We ran PBEsol on the V-W compound V4W5 (space group C2/m, no. 12) and found that its calculated E_g is 0.00 eV.

When a neutral vacancy on the germanium sublattice in Ru3Mo2Si3Ge2 (space group P2/m, no. 10) (relative to the pure elements, supercell of 30 atoms) is calculated with PBEsol, the energy of formation is 1.44 eV.

We ran PBEsol on neutral silver on the cobalt site in Ru-Co-Ag compound Ru6CoAg (space group P4/mmm, no. 123) (relative to the pure elements, supercell of 32 atoms) and found that its energy of formation is 2.13 eV.

We ran RPA@r²SCAN on CsCaHClF (space group Pmmm) (remark: doubtful: the cell and its end members may not have kept one structure) and found that its energy of mixing ΔE_mix (reference states: CsCaHF2 and CsCaHCl2, both in space group P4/mmm) is 51.24 meV/atom.

We ran PBEsol on a neutral vacancy on the oxygen sublattice in lanthanum scandium oxide (LaScO3) (space group P-6m2, no. 187) (relative to the pure elements, supercell of 45 atoms) and found that its energy of formation is 5.46 eV.

We ran r2SCAN on lithium strontium bismuth antimonide (Li4Sr4Bi3Sb) (space group I4mm, no. 107) and found that its heat of formation is -1.03 eV per atom.

We ran LDA on the (110) facet of barium iridium phosphide (BaIr8P4) (space group I4/m, no. 87) (7.3 Å slab) (remark: doubtful: it includes the strain energy of another functional's geometry) and found that its surface energy is 2.51 J/m^2.

We ran r2SCAN on N substituting for O (2-fold site) in GdSeO3Cl (space group Pnma) (1 in 12) and found that its substitution energy E_sub is 4.73 eV.

We ran PBEsol+DMFT on Zn substituting for Co (11-fold site) in MnCo5Ge3 (space group P63/mcm) (1 in 20) (remark: not the ground state) and found that its long-time d-shell moment in the paramagnet (maximum over sites) is 3.128 μ_B and its max. d-shell μ_inst is 3.366 μ_B.

When neutral hafnium on the tantalum site (site 1 of 3) in Hf-Ta-Mo compound HfTa5Mo6 (space group Immm, no. 71) (relative to the pure elements, supercell of 24 atoms) is calculated with HSE06 (remark: doubtful: it includes the strain energy of another functional's geometry), the energy of formation is 0.81 eV.

We ran PBEsol on the (110) surface of Mg3Sc4Al (space group P4/mmm) (12.3 Å film) and found that its density of states within about 0.2 eV of the Fermi energy is 1.259 states/eV per atom.

When the (110) facet of lanthanum silver oxide (La3AgO6) (space group P2/m, no. 10) (12.7 Å slab) is calculated with r²SCAN+D3(BJ)-ATM (remark: doubtful: it includes the strain energy of another functional's geometry), the surface energy is 0.89 J/m^2.

We ran PBEsol on neutral tantalum on the aluminum site (next to 8 Al and 4 Ta) in Ti-Ta-Ru-Al compound TiTaRuAl5 (space group P4/mmm, no. 123) (supercell of 32 atoms) and found that its density of states within about 0.4 eV of the Fermi energy is 0.645 states/eV per atom.

When the (110) surface of BaAu2Al3 (space group C2/m) (4.2 Å film) is calculated with MS0 (remark: doubtful: it includes the strain energy of another functional's geometry), the surface energy is 0.89 J/m^2.

We ran MACE-MPA-0 (machine-learned potential) on potassium zinc antimonide (K4ZnSb2) (space group R-3m, no. 166) and found that its VRH shear modulus G is 5.95 GPa, its Hill-averaged Young's modulus is 15.42 GPa, its elastic stiffness coefficient c11 is 22.30 GPa, its elastic stiffness coefficient c12 is 7.70 GPa, its elastic stiffness coefficient c13 is 6.91 GPa and its elastic stiffness coefficient c33 is 25.66 GPa.

When a (0001) thin film of titanium germanide (TiGe2) (around 11 angstroms thick, outermost titanium swapped out for tantalum) is calculated with r2SCAN, the density of states within about 0.2 eV of the Fermi energy is 0.624 states/eV per atom.

We ran HSE06 on Cd3ZnSTe3 (space group Amm2) and found that its atomic volume is 31.1 Å³/atom.

We ran HSE06 on Bi substituting for Sb in In3AlP3Sb (space group Pm) (1 in 4) and found that its substitution energy E_sub is 0.61 eV.

We ran HISS on the (110) facet of Mg-Zn-In compound Mg3Zn2In (space group P4/mmm, no. 123) (6.9 Å slab) (remark: doubtful: the cells may differ in a second way, such as a distortion that only some of them made, so their differences needn't come from the stated change) and found that its vacuum work function is 4.02 eV.

We ran HSE06 on the Nb-Ta-Mo compound NbTa4Mo (space group P-1, no. 2) and found that its calculated E_g is 0.00 eV.

We ran LDA on α-AuTi and found that its density of states within about 0.4 eV of the Fermi energy is 0.626 states/eV per atom.

When a substitutional tantalum impurity at the tungsten site in W-Mo-Cr compound WMo2Cr (space group P4mm, no. 99) (site fraction 1/8) is calculated with r2SCAN, the unit-cell edge length a is 3.090 Å, the c-axis length is 6.178 Å, the ⟨d_NN⟩ (dopant site, 14-fold coordination) is 2.870 Å and the relative change in volume per atom is 0.364 %.

We ran HSEsol on the (110) facet of Mn-Fe-Pt-Ni compound MnFePtNi3 (space group P4mm, no. 99) (7.4 Å slab) and found that its magnetic moment per atom is 1.72 μ_B/atom.

When the (100) facet of rubidium potassium sulfide (RbKS) (space group Pnma, no. 62) (12.2 Å slab) is calculated with HSE06, the ionisation energy is 3.07 eV.